| crystal | system | functional | remark | C_Q(⁹¹Zr) [MHz] | net spin within the atom's Voronoi cell [electrons] |
|---|---|---|---|---|---|
| monoclinic zirconium(IV) oxide | La(Zr), charge +1, spin 1, about C1 symmetry, nucleus: Zr with 7 O at 2.01 to 2.35 Å, 2.13 Å from the atom with the most spin | PBEsol on HSE06 geometries | a lower, rearranged state exists | -42.6 | -0.010 |